Calculated properties

With the RPA on formation and cohesion (on r2SCAN's orbitals), we obtain for ordered In$_{0.5}$Al$_{0.5}$Bi (space group I$\bar{4}$2d) a RPA cohesive energy of 2.70 eV/atom. With r2SCAN meta-GGA, we obtain for Fe$_3$ZrGe$_2$ (space group P6/mmm) a density ρ of 7.66 g/cm3, an E$_{compound}$ − E$_{competing}$ phases of 85 meV atom⁻¹, a cohesive energy per atom of 4.84 eV/atom and a D(E$_F$) of 0.24 per eV per atom.